[r2SCAN+D3(BJ)] Mo3VTe4S4 (Pm): formation energy from the elements = -0.62 eV per atom